Computed values

## (2×2)-O/Ru(0001) (0.25 ML, hcp hollow), surface Ru atom (bonded to 9 Ru, and to F of the adsorbate; 1.2 Å below the adsorbate-free surface's top heavy atom) beside reacted CF2 (split into CF (on Ru) and F (on Ru)), at a coverage of 0.99/nm²
r²SCAN on r²SCAN+rVV10 geometries results
remark: other products may be lower
ground-state Bader charge of Ru: 0.20 e
QTAIM charge of Ru in the presence of the core hole, including the hole's charge: -0.10 e